DFT results

| crystal | symmetry | functional | energy of formation [eV/atom] |
|---|---|---|---|
| ReSSe | R3m | PBE+D3(BJ) | -0.27 |
| V3C2F | P-4m2 | PBE | -0.57 |
| ordered Zr0.5Hf0.5O2 | Pmc21 | PBEsol | -3.40 |
| HfMoN2 | P-6m2 | TPSS | -0.91 |